DFT results

- Cs4SeSO6 (P3m1): r2SCAN-L (remark: doubtful: it includes the strain energy of another functional's geometry) mixing energy relative to Cs2SO3 and Cs2SeO3 in the P-3m1 structure 1.042 meV atom⁻¹